DFT results

LiVF4 in I41/a, spins alternating (001) planes by revPBE (remark: doubtful: it relaxed to a cell whose proportions differ from the given one's by over 8%) => volume per atom 11.6 Å³ per atom
CoCuAl5 in Cm, -0.5% biaxial strain in the (010) plane by DFT-PBEsol => volume per atom 14.0 Å³ per atom